Calculated properties

At the transition-state theory with Eckart tunneling on ωB97M-V//ωB97X-D3(BJ) level, the gas-phase protolysis Ru(dmpd)2 + HI → Ru(dmpd)I + Hdmpd (Hdmpd: 2,4-dimethyl-1,3-pentadiene, dmpd: 2,4-dimethylpentadienyl) (remark: this method missed its lab check on rates) shows a log10 of the fraction of collisions leading to reaction at 100 °C (high-pressure limit) of -6.1, a log10 of the fraction of collisions leading to reaction at 200 °C (high-pressure limit) of -5.8, a log10 of the fraction of collisions leading to reaction at 300 °C (high-pressure limit) of -5.6 and a log10 of the fraction of collisions leading to reaction at 400 °C (high-pressure limit) of -5.4.
At the transition-state theory with Eckart tunneling on ωB97M-V//ωB97X-D3(BJ) level, the vapor-phase ligand metathesis of SiF$_{4}$ with SiH(CH$_{3}$)$_{3}$ giving SiHF$_{3}$ and SiF(CH$_{3}$)$_{3}$ (remark: not checked against measurements) shows a log10 of the fraction of collisions leading to reaction at 100 °C (high-pressure limit) of -24.4, a log10 of the fraction of collisions leading to reaction at 200 °C (high-pressure limit) of -20.2, a log10 of the fraction of collisions leading to reaction at 300 °C (high-pressure limit) of -17.5 and a log10 of the fraction of collisions leading to reaction at 400 °C (high-pressure limit) of -15.6.
According to transition-state theory with Eckart tunneling on ωB97M-V//ωB97X-D3(BJ), the vapor-phase ligand metathesis of NbI$_{5}$ with TiCl$_{4}$ giving NbClI$_{4}$ and TiCl$_{3}$I (remark: not checked against measurements; overstated, as the saddle lies below the reactants) has a log10 of the fraction of collisions leading to reaction at 100 °C (high-pressure limit) of -5.7, a log10 of the fraction of collisions leading to reaction at 200 °C (high-pressure limit) of -5.8, a log10 of the fraction of collisions leading to reaction at 300 °C (high-pressure limit) of -5.9 and a log10 of the fraction of collisions leading to reaction at 400 °C (high-pressure limit) of -5.9.
According to transition-state theory with Eckart tunneling on ωB97M-V//ωB97X-D3(BJ), the gas-phase reaction SiHClF$_{2}$ + HF → SiHF$_{3}$ + HCl (remark: this method missed its lab check on rates) has a log10 of the fraction of collisions leading to reaction at 100 °C (high-pressure limit) of -17.7, a log10 of the fraction of collisions leading to reaction at 200 °C (high-pressure limit) of -14.9, a log10 of the fraction of collisions leading to reaction at 300 °C (high-pressure limit) of -13.0 and a log10 of the fraction of collisions leading to reaction at 400 °C (high-pressure limit) of -11.7.
At the transition-state theory with Eckart tunneling on ωB97M-V//ωB97X-D3(BJ) level, the vapor-phase ligand metathesis of GaH(C$_{2}$H$_{5}$)$_{2}$ with SiH$_{4}$ giving GaH$_{2}$(C$_{2}$H$_{5}$) and SiH$_{3}$CH$_{2}$CH$_{3}$ (remark: not checked against measurements) shows a log10 of the fraction of collisions leading to reaction at 100 °C (high-pressure limit) of -21.0, a log10 of the fraction of collisions leading to reaction at 200 °C (high-pressure limit) of -17.6, a log10 of the fraction of collisions leading to reaction at 300 °C (high-pressure limit) of -15.4 and a log10 of the fraction of collisions leading to reaction at 400 °C (high-pressure limit) of -13.8.
At the transition-state theory with Eckart tunneling on ωB97M-V//ωB97X-D3(BJ) level, the vapor-phase ligand metathesis of MoI$_{4}$ with SiCl$_{4}$ giving MoClI$_{3}$ and SiCl$_{3}$I (remark: not checked against measurements) shows a log10 of the fraction of collisions leading to reaction at 100 °C (high-pressure limit) of -20.6, a log10 of the fraction of collisions leading to reaction at 200 °C (high-pressure limit) of -17.4, a log10 of the fraction of collisions leading to reaction at 300 °C (high-pressure limit) of -15.3 and a log10 of the fraction of collisions leading to reaction at 400 °C (high-pressure limit) of -13.8.
At the transition-state theory with Eckart tunneling on ωB97M-V//ωB97X-D3(BJ) level, the gas-phase protolysis Pt(MeCp)(CH3)3 + HCl → Pt(CH3)3Cl + MeCpH (MeCpH: 1-methylcyclopentadiene) (remark: this method missed its lab check on rates; a lower saddle may exist) shows a log10 of the fraction of collisions leading to reaction at 400 °C (high-pressure limit) of -9.8.
At the transition-state theory with Eckart tunneling on ωB97M-V//ωB97X-D3(BJ) level, the insertion channel of the gas-phase SiCl$_{2}$ + Ti(CH$_{3}$)Cl$_{3}$ reaction leading to Ti(SiCl$_{2}$CH$_{3}$)Cl$_{3}$ (remark: this method missed its lab check on rates; may be far slower at low pressure) shows a log10 of the fraction of collisions leading to reaction at 100 °C (high-pressure limit) of -5.3, a log10 of the fraction of collisions leading to reaction at 200 °C (high-pressure limit) of -5.3, a log10 of the fraction of collisions leading to reaction at 300 °C (high-pressure limit) of -5.3 and a log10 of the fraction of collisions leading to reaction at 400 °C (high-pressure limit) of -5.3.
At the transition-state theory with Eckart tunneling on ωB97M-V//ωB97X-D3(BJ) (ωB97X-V for some structures) level, the vapor-phase ligand metathesis of MoF$_{5}$ with SiH$_{2}$Cl$_{2}$ giving MoHF$_{4}$ and SiHCl$_{2}$F (remark: not checked against measurements) shows a log10 of the fraction of collisions leading to reaction at 100 °C (high-pressure limit) of -11.2, a log10 of the fraction of collisions leading to reaction at 200 °C (high-pressure limit) of -10.1, a log10 of the fraction of collisions leading to reaction at 300 °C (high-pressure limit) of -9.4 and a log10 of the fraction of collisions leading to reaction at 400 °C (high-pressure limit) of -8.9.
At the transition-state theory with Eckart tunneling on ωB97M-V//ωB97X-D3(BJ) level, the addition RuO$_{4}$(g) + HF(g) → RuO$_{3}$(OH)F(g) (remark: not checked against measurements; may be far slower at low pressure) shows a log10 of the fraction of collisions leading to reaction at 100 °C (high-pressure limit) of -18.0, a log10 of the fraction of collisions leading to reaction at 200 °C (high-pressure limit) of -14.9, a log10 of the fraction of collisions leading to reaction at 300 °C (high-pressure limit) of -12.9 and a log10 of the fraction of collisions leading to reaction at 400 °C (high-pressure limit) of -11.5.
At the transition-state theory with Eckart tunneling on ωB97M-V//ωB97X-D3(BJ) level, the vapor-phase ligand metathesis of SiH$_{2}$F$_{2}$ with BH$_{3}$ giving SiH$_{3}$F and BH$_{2}$F (remark: not checked against measurements) shows a log10 of the fraction of collisions leading to reaction at 100 °C (high-pressure limit) of -11.0, a log10 of the fraction of collisions leading to reaction at 200 °C (high-pressure limit) of -9.6, a log10 of the fraction of collisions leading to reaction at 300 °C (high-pressure limit) of -8.6 and a log10 of the fraction of collisions leading to reaction at 400 °C (high-pressure limit) of -7.9.
According to transition-state theory with Eckart tunneling on ωB97M-V//ωB97X-D3(BJ), the gas-phase protolysis Ru(CH2CHCH2)2(cod) + N2H4 → Ru(CH2CHCH2)(NH2NH)(cod) + CH3CHCH2 (cod: 1,5-cyclooctadiene) (remark: this method missed its lab check on rates; a far lower saddle may exist) has a log10 of the fraction of collisions leading to reaction at 100 °C (high-pressure limit) of -19.4, a log10 of the fraction of collisions leading to reaction at 200 °C (high-pressure limit) of -16.5, a log10 of the fraction of collisions leading to reaction at 300 °C (high-pressure limit) of -14.6 and a log10 of the fraction of collisions leading to reaction at 400 °C (high-pressure limit) of -13.2.